DFT results

[PBEsol (partly with r2SCAN force constants) + T-matrix and Boltzmann transport] indium gallium zinc oxide [R3m], iron atom occupying a zinc lattice site (FeZn), ordered approximant, q = +1 defect with 5 unpaired e⁻, 1E20 defects/cc, free-carrier scattering not included (remark: the same calculation in r2SCAN missed its lab check on dopants that give free carriers; the defect's scattering is probably a little low; leaves out scattering by the defect's spin or reorientation; the real, disordered material conducts heat much less well): average phonon-defect scattering rate at 0.5 THz due to force-constant changes only = 0.0033 ns⁻¹, average phonon-defect scattering rate at 1 THz due to force-constant changes only = 0.049 ns⁻¹, average phonon-defect scattering rate at 1.5 THz due to force-constant changes only = 0.29 ns⁻¹, average phonon-defect scattering rate at 2 THz due to force-constant changes only = 1.7 ns⁻¹, average phonon-defect scattering rate at 3 THz due to force-constant changes only = 11 ns⁻¹, average phonon-defect scattering rate at 4 THz due to force-constant changes only = 14 ns⁻¹
[scalar-relativistic r2SCAN] an isolated pair of neutral Cd and Ta atoms, lowest electronic state found, spin-unrestricted: net unpaired electron count at an internuclear distance of 2.8 Å = 5
[r2SCAN+rVV10] bare W(110), dichlorobis(cyclopentadienyl)hafnium adsorbed on a full inhibitor layer of acetic acid (bound by AcOH → C2H3O2* + ½ H2; 7.4 per nm²), 1.48 nm² cell (remark: not checked against measurements): molecular ΔE_ads (negative for binding) = -0.55 eV
[ωB97X-D3(BJ)] gaseous ScBr2(NH2)⁻, doublet, anion of: amidodibromoscandium: E_ZPE = 0.676 eV, lowest harmonic frequency = 55 cm^-1, maximum harmonic wavenumber ν̃_max = 3635 cm^-1
[DD-r2SCAN] monoclinic hafnium oxide, missing oxygen atom (VO), at the O site with 3 Hf neighbors (average distance 2.08 Å), spin moment 0 μB in the +2 charge state and 1 μB in the +1 charge state (remark: such values missed their lab check): Eem for electron capture at q = +2 (vertical, if radiative) = 1.22 eV, vertical optical ionization energy, electron to the conduction band, initial charge state +1 = 3.83 eV
[HISS + transition-state theory with r2SCAN prefactors] oxygen vacancy in amorphous mixed Ga–Zn oxide, metal ratio Ga:Zn = 1:1, 162-atom supercell, sample 1 (remark: a learned potential made the glass; not checked against measurements; the highest saddle's energy is only estimated): log10 D (cm²/s) at 100 °C, EF at the CBM, with trapping in charge state 0 = -36.3, log10 D (cm²/s) at 200 °C, EF at the CBM, with trapping in charge state 0 = -28.9, log10 D (cm²/s) at 300 °C, EF at the CBM, with trapping in charge state 0 = -24.1, log10 D (cm²/s) at 400 °C, EF at the CBM, with trapping in charge state 0 = -20.7
[r2SCAN+rVV10] dehydrated a-SiO2 (strained, exposed Si sites, 1.4 free OH nm⁻²), F atom (bonded to Xe) of intact adsorbed XeF2, areal coverage of 0.69 per square nanometer (remark: one small patch, and a learned potential made the glass; the surface is metastable, as it has a lower form; at best metastable, as a reacted form is lower): bond distance R(F–Xe) = 1.93 Å, vertical distance above the highest heavy atom of the adsorbate-free surface = 0.6 Å
[r2SCAN+rVV10//rev-vdW-DF2] the reaction Al3Sc(s) + AlH3(N(CH3)3)(g) → Al4C3(s) + ScN(s) + 6 H2(g) (remark: this method missed its lab check, putting depositions too far uphill): reaction energy without zero-point or thermal corrections = -2.58 eV, reaction Gibbs energy at 200 °C with all gaseous species at partial pressures of 1 bar = -6.18 eV, reaction Gibbs energy at 300 °C with all gaseous species at partial pressures of 1 bar = -6.71 eV, reaction Gibbs energy at 400 °C with all gaseous species at partial pressures of 1 bar = -7.25 eV